Calculated properties

ωB97X-D3(BJ) predicts that the gas-phase protolysis WHCl4 + H2 → WH2Cl3 + HCl has a W-Cl distance (reacting bond in the first reactant) of 2.25 Å, a W-Cl Mayer bond order (reacting bond in the first reactant) of 1.18, a Hirshfeld charge on the W in the first reactant of 0.49 e, a H-H distance (reacting bond in the second reactant) of 0.76 Å and a H-H Mayer bond order (reacting bond in the second reactant) of 1.00.